Calculated properties

InMo₃ [P4/mmm, #123] was studied in optB88-vdW, where its near-Fermi-level density of states (DOS, window half-width ≈ 0.2 eV) equals 0.677 states/eV per atom, its mean magnitude of the group velocity on the Fermi surface equals 3.220 10⁵ m/s, its Hill shear modulus equals 67.21 GPa, its VRH Young's modulus equals 177.4 GPa, its C11 equals 231.4 GPa and its C12 equals 151.7 GPa.